Calculated properties

La8NiCu2 (C2/m) / r²SCAN / elastic constant (C11): 50.2 GPa / elastic constant (C12): 36.1 GPa / elastic constant (C13): 34.3 GPa / elastic constant (C22): 48.7 GPa / elastic constant (C23): 29.0 GPa / elastic constant (C33): 55.2 GPa
RaCe2VO5 (Immm) / r²SCAN+U / field gradient Vzz (Ra): 28.5 ×10²¹ V/m² / field gradient's asymmetry (Ra): 0.66 / field gradient Vzz (V): -7.02 ×10²¹ V/m² / field gradient's asymmetry (V): 0.02 / quadrupole coupling size (V): 8.82 MHz / highest NQR line (V): 1.89 MHz
ZrAu4 (I4/m) / r²SCAN / electrons per atom (filled shells, Zr 4d): 3.2 / band centre from the Fermi level (filled shells, Zr 4d): -3.52 eV / electrons per atom (filled shells, Au 5d): 9.6 / band centre from the Fermi level (filled shells, Au 5d): -5.37 eV
NdGdZn2As2O2 (P4mm) / r²SCAN / nearest neighbours (Gd–O): 2.28 Å / nearest neighbours (Nd–O): 2.34 Å / nearest neighbours (Zn–As): 2.54 Å
Rb2TlFeCl6 (R-3m) / r²SCAN+U+rVV10 / hole mass (in the ab plane): 0.81 m_e / hole mass (along c): 0.40 m_e
Rb3Pb2CeSe6 (C2/m) / r²SCAN+rVV10 / states at the Fermi level per eV per atom of its element (Pb 6s): 0.54 / states at the Fermi level per eV per atom of its element (Pb 6p): 0.020 / states at the Fermi level per eV per atom of its element (Ce 5d): 0.19 / states at the Fermi level per eV per atom of its element (Ce 4f): 0.89 / states at the Fermi level per eV per atom of its element (Se 4p): 0.73
Pd12Au6Sn (R-3) / r²SCAN / states at Fermi level with spin-orbit coupling: 0.58 per eV per atom
K3Cr(PO4)2 (C2/m) / r²SCAN+SOC / magnetic anisotropy constant: 0.033 MJ/m³ / magnetic anisotropy energy: 0.038 meV per magnetic atom